{"formula": "GaInO6W", "sg": "P-31c, #163", "case": "-1.5% [0001] uniaxial strain", "xc": "r²SCAN", "total energy per atom referenced to zero strain [meV atom⁻¹]": 1.459, "uniaxial tensile stress (negative in compression) [GPa]": -2.487}
{"formula": "stannous selenide (SnSe)", "sg": "P21/m, #11", "case": "uniaxial [100] strain of -3%, laterally clamped", "xc": "r2SCAN+rVV10", "total energy per atom referenced to zero strain [meV atom⁻¹]": 2.846, "uniaxial tensile stress (negative in compression) [GPa]": -1.235}